Simulation summary

monoclinic As5 Ga3 In3 Sb1 in Pm, No. 6
functional: PET-OMat-S (machine-learned potential)
mean atomic volume: 27.7 Å³ per atom

(11-20) rhombohedral Al1 In1 Sb2 surface in R3m, No. 160, 4.4 Å film
functional: PBEsol
ionization energy: 4.87 eV

In7Te10 in R32
functional: r2SCAN
formation energy from the elements: -0.46 eV per atom

monoclinic Ge8 Mo1 Ti1 W2 in Pm, No. 6
functional: PET-MAD-S 1.6 (machine-learned potential)
mean atomic volume: 15.8 Å³ per atom

trigonal Al1 As2 Ga1 in P3m1, No. 156, point defect V_Al^× (site 2 of 3), 48-atom cell
functional: AM05
remark: doubtful: the moment doesn't fit the electron count, so bands are partly filled on this k-mesh
total spin magnetic moment of the cell: 0.662 μB
highest spin moment of any atom: 0.122 μB

monoclinic Pt2 Te3 in C2/m, No. 12, point defect Te_Pt^× (next to 3 Pt and 3 Te), 30-atom cell, Pt-rich
functional: PBEsol
remark: doubtful: it includes the strain energy of another functional's geometry
E_form: 1.87 eV

cubic Hf1 N4 Zr3 in Pm-3m, No. 221, point defect Hf_Zr^×, 32-atom cell
functional: PBEsol
average outward displacement of the defect's nearest neighbors: -0.037 Å
maximum host-atom displacement: 0.038 Å

(100) matlockite-type BaFCl surface, 4.4 Å film
functional: rev-vdW-DF2
CBM depth below vacuum: 2.20 eV

orthorhombic MgGeAs2 (magnesium germanium arsenide) in Pna21, No. 33
functional: PBEsol
a: 7.008 Å
unit cell dimension b: 8.393 Å
lattice parameter c: 6.722 Å
crystallographic density D_x: 4.146 g/cm3
mean nearest-neighbor separation: 2.469 Å
shortest interatomic contact: 2.421 Å

FeSi, (10-10) film, about 7 Å thick, with Ge for the outermost Si
functional: PBE
mean density of states in a window of roughly ±0.2 eV centred on E_F: 0.866 states/eV per atom
spin polarization near E_F: -31.51 %
highest spin moment of any atom: 1.577 μB

thallium(I) fluoride-I, ultrathin sheet, 1 layer
functional: LDA
calculated energy band gap: 3.49 eV

triclinic Hf2 N8 Si3 Zr1 in P1, No. 1, point defect V_N^× (site 1 of 8), 28-atom cell
functional: HSE06
remark: doubtful
calculated widest gap in the density of states around E_F: 1.024 eV

orthorhombic Pd1 Pt1 Si2 in Pmn21, No. 31, point defect Sb_Si (site 2 of 2), 12.5% Sb
functional: PBE
mean density of states in a window of roughly ±0.4 eV centred on E_F: 0.316 states/eV per atom

Mo6C5 in C2/m
functional: PBE
mean density of states in a window of roughly ±0.4 eV centred on E_F: 0.604 states/eV per atom

trigonal Nb2 S1 Se3 in P3m1, No. 156, point defect N_S, 1 in 4
functional: MACE-MPA-0 (machine-learned potential)
remark: doubtful: it includes the strain energy of another functional's geometry
energy of substitution: 1.51 eV

trigonal Cd1 Cl6 Pb1 Sn1 in P312, No. 149
functional: LDA
formation energy from the elements: -1.19 eV per atom